DFT results

1. Mg3Cu5O8 (Pm): DFT-PBEsol magnetic moment per atom 0.1 μB/atom
2. Fe₃AsO₄F₃ (R3, rhombohedral): DFT-r2SCAN magnetic moment per atom 0.0 μB/atom
3. ordered MnSe₀.₅Te₀.₅ (P6̄m2, hexagonal): DFT-PBE magnetic moment per atom 0.0 μB/atom
4. VFeBr₆, ultrathin sheet: RPBE magnetic moment per atom 0.4 μB/atom
5. rock-salt TmAs (Fm3̄m, cubic): DFT (LDA) magnetic moment per atom 0.8 μB/atom
6. NbCoCu (Imma, orthorhombic): DFT-r2SCAN magnetic moment per atom 0.6 μB/atom
7. VNbN₂ (P4/mmm, tetragonal): DFT-PBEsol magnetic moment per atom 0.2 μB/atom
8. Co₂₂TlC₆ (Fm3̄m, cubic): DFT-PBE magnetic moment per atom 0.9 μB/atom